Calculations on the reaction CH3NH2* → CH2NH2* + H* on Al/Sc-terminated Al3Sc(111) with harmonic transition-state theory on rev-vdW-DF2 (remark: this method missed its lab check on barriers) yield a log10 of the forward rate constant in s⁻¹ at 200 °C of -0.4, a log10 of the forward rate constant in s⁻¹ at 300 °C of 1.9, a log10 of the forward rate constant in s⁻¹ at 400 °C of 3.5, a log10 of the reverse reaction rate per site in s⁻¹ at unit coverages and 300 °C of 2.7 and a log10 of the probability of reaction per surface impingement from the gas at 300 °C of -4.7.